Simulation summary

low-density amorphous structure of InGaZnO4 at 5.24 grams per cubic centimetre, Zn atom (bonded to 4 O; 3.40 Å from the defect) at interstitial H (charge -1; as H on metal; nearest metals Zn at 1.6 Å, Zn at 1.7 Å, In at 3.3 Å, Zn at 3.4 Å and Zn at 3.4 Å) by HSE06 on r2SCAN geometries (remark: such values missed their lab check; a learned potential made the glass; usually not the lowest form at this charge) => quadrupole coupling C_Q of ⁶⁷Zn -17.0 MHz